crystal, symmetry, case, functional, remark, mean atomic volume [Å³ per atom]
Sc2In3AlN6, "P3m1, No. 156", -, PET-MAD-S 1.6 (machine-learned potential), -, 11
Ta2Mn3Al, "Cmmm, No. 65", +1.2% (001) biaxial strain, GGA-PBEsol, -, 14
ordered NiS0.5Se0.5, "P-4m2, No. 115", -, GAM, doubtful: it relaxed to a cell whose proportions differ from the given one's by over 8%, 18
ZrTiW2C3, "Cm, No. 8", -, GGA-PBEsol, -, 12